{"formula": "MnCo5Pt4", "sg": "Cmcm", "case": "(312) surface", "xc": "r2SCAN", "surface energy per unit area [J m⁻²]": 1.97}
{"formula": "MgHfIr2", "sg": "Fm-3m", "case": "(111) surface plane", "xc": "r2SCAN", "surface energy per unit area [J m⁻²]": 2.65}
{"formula": "Pd2CuAl", "sg": "Fm-3m", "xc": "r2SCAN", "formation energy from the elements [eV atom⁻¹]": -0.63}
{"formula": "barium tetragermanate-type BaSi4O9", "sg": "P321", "xc": "r2SCAN", "K_0 [GPa]": 121}
{"formula": "LiBeSb", "sg": "P4/nmm", "case": "interstitial H", "xc": "r2SCAN, against HSE06's band edges", "ΔE_form(H_i, q = +1) at the VBM [eV]": 1.65}
{"formula": "Sc3Ti3C4", "sg": "C2/m", "xc": "r2SCAN", "formation energy from the elements [eV atom⁻¹]": -0.77}
{"formula": "Fe4GeBAs", "sg": "P4/mbm", "xc": "r2SCAN", "theoretical density [g/cm^3]": 7.46, "decomposition energy ΔE_d (compound minus competing phases) [meV atom⁻¹]": 78, "cohesive energy of the solid [eV atom⁻¹]": 4.59, "DOS at E_F [per eV per atom]": 0.53}
{"formula": "PbBi2V2MoO12", "sg": "P-4", "xc": "r2SCAN", "average volume per atom [Å3/atom]": 13.7}